Computed values

A (100)-oriented surface of intermetallic PtCuAl₄ [I422, no. 97] (thickness t = 12.1 Å) was studied in revPBE, where its E_vac − EF equals 4.04 eV.